DFT results

r2SCAN+rVV10 run on BPS4 (space group I-4) finished: net spin moment = 0.00 Bohr magnetons per atom
r2SCAN+rVV10 run on Cs2BiCuBr6 (space group Fm-3m) finished: net spin moment = 0.00 Bohr magnetons per atom
DFT-r2SCAN run on orthorhombic NiGe (space group Pnma) finished: net spin moment = 0.00 Bohr magnetons per atom
rev-vdW-DF2 run on TiSeS (space group P21/m) finished: net spin moment = 0.00 Bohr magnetons per atom
DFT-r2SCAN run on UCoTe2 (space group P4/nmm) finished: net spin moment = 0.42 Bohr magnetons per atom
DFT-r2SCAN run on NdMgNiSb2 (space group Pmm2) (remark: 4f moments left out) finished: net spin moment = 0.00 Bohr magnetons per atom
DFT-r2SCAN run on PtCdSb (space group F-43m) finished: net spin moment = 0.00 Bohr magnetons per atom
r2SCAN+rVV10 run on ScTbCl6 (space group P42nm) (remark: 4f moments left out) finished: net spin moment = 0.00 Bohr magnetons per atom